Calculated properties

We ran DFT-r2SCAN on orthorhombic LuNiIn2 intermetallic (Cmcm) and found that its longest distance from In to its first shell of neighbours is 3.365 Å.